DFT results

PBEsol on HSE06 geometries predicts that the point defect N$_\text{O}$ in α-quartz germanium dioxide (charge +1, spin 1, about C1 symmetry, nucleus: Ge with 3 O at 1.71 to 1.73 Å and 1 N at 1.93 Å, 1.93 Å from the atom with the most spin) (remark: a lower, rearranged state exists) has a C$_{Q}$(⁷³Ge) of -48.4 MHz and a spin density integrated over the atom's Voronoi cell of -0.003 electrons.